{"compound": "As2OS2", "space_group": "P4/nmm, tetragonal", "method": "vdW-DF-cx", "ΔHf [eV per atom]": -0.4}
{"compound": "Ta4LaO12", "space_group": "Im-3m, cubic", "method": "r2SCAN", "root-mean-square Fermi speed ⟨v_F²⟩^(1/2) [10⁵ m/s]": 0.95, "a-axis plasma frequency [eV]": 0.54, "plasma frequency along the b axis [eV]": 0.54, "c-axis plasma frequency [eV]": 0.54}
{"compound": "Cr3AlMg2S8 (02-21)", "space_group": "R-3m, rhombohedral", "method": "r2SCAN", "remark": "may be polar", "surface energy γ [J m⁻²]": 0.9}
{"compound": "AuNb", "space_group": "P4/nmm, tetragonal", "method": "r2SCAN", "cell volume per atom [Å³/atom]": 18}
{"compound": "NiAs2O4", "space_group": "P42/mbc", "system": "(100) surface", "method": "r2SCAN+U", "surface energy γ [J m⁻²]": 0.5}
{"compound": "CsIn3O5", "space_group": "Pnma", "method": "r2SCAN, without spin-orbit coupling, over all directions", "CBM effective mass [mₑ]": 0.29}
{"compound": "Bi2Rh3S2", "space_group": "I2_13, cubic", "method": "r2SCAN", "total magnetic moment per atom [μB/atom]": 0.0}
{"compound": "CoTaSi", "space_group": "Pnma, orthorhombic", "method": "r2SCAN", "ρ_calc [g/cm^3]": 11.38, "energy above the convex hull of competing phases [meV atom⁻¹]": -119, "cohesion energy [eV per atom]": 6.46, "total DOS at the Fermi energy [per eV per atom]": 0.22}